| crystal | symmetry | functional | remark | energy of mixing ΔE$_{mix}$ (reference states: Hf$_3$N$_2$ and Zr$_3$N$_2$, both in space group R$\bar{3}$m) [meV per atom] |
|---|---|---|---|---|
| Hf$_5$ZrN$_4$ | Pm, No. 6 | rSCAN | doubtful: it includes the strain energy of another functional's geometry | 0.204 |